{"formula": "adsorbate-free Ru (0001) facet", "case": "surface Ru atom (bonded to 9 Ru, and to O of the adsorbate; 0.1 Å above the adsorbate-free surface's top heavy atom; one of 3 alike) beside the adsorbed product of the step RuO4 → RuO3* + O*, 0.99 nm⁻² coverage", "xc": "r²SCAN on r²SCAN+rVV10 geometries", "remark": "the product may have lower forms", "Bader charge of Ru (ground state) [e]": 0.23, "Bader charge of Ru (with the core hole, counting its charge) [e]": -0.07, "range of the initial-state Ru 3d5/2 shifts over the like atoms (highest less lowest) [eV]": 0.05}
{"formula": "clean (110) surface of RuAl", "case": "surface Ru atom (bonded to H, 6 Al and 4 Ru, and to C of the adsorbate; level with the adsorbate-free surface's top heavy atom) beside reacted SiMe3(NHSiMe3) (split into C5H16NSi2 (on Ru) and CH3 (on Ru)), 1.00 nm⁻² coverage", "xc": "r²SCAN on r²SCAN+rVV10 geometries", "remark": "other products may be lower", "Bader charge of Ru (ground state) [e]": -1.65, "Bader charge of Ru (with the core hole, counting its charge) [e]": -1.52}